When a free-standing (010) film of 3 cation layers cut from monoclinic (P21/c) Hf0.5Zr0.5O2 (Hf and Zr in alternate planes, bare) is calculated with r2SCAN+rVV10 (remark: not checked against measurements; it may have no barrier to the lower form; only metastable), the mean bond length of O bound to 2 cations (at the face with the higher vacuum level) is 2.00 Å, the mean Bader charge of O bound to 2 cations (at the face with the higher vacuum level) is -1.25 e, the mean bond length of O bound to 3 cations (at the face with the higher vacuum level) is 2.14 Å, the mean Bader charge of O bound to 3 cations (at the face with the higher vacuum level) is -1.30 e, the mean bond length of O bound to 4 cations (at the face with the higher vacuum level) is 2.23 Å and the mean Bader charge of O bound to 4 cations (at the face with the higher vacuum level) is -1.35 e. We ran r2SCAN+rVV10 on a free-standing (001) film of 2 cation layers cut from polar orthorhombic (Pca21) ZrO2 (polar axis c, in-plane lattice relaxed, with areas as cut, bare, faces named by its polarization as cut) (remark: not checked against measurements; the film left that phase as it relaxed, and what it became depends on the search) and found that its mean bond length of O bound to 2 cations (at the polarization's negative face) is 1.96 Å, its mean Bader charge of O bound to 2 cations (at the polarization's negative face) is -1.23 e, its mean bond length of O bound to 4 cations (at the polarization's negative face) is 2.23 Å and its mean Bader charge of O bound to 4 cations (at the polarization's negative face) is -1.38 e.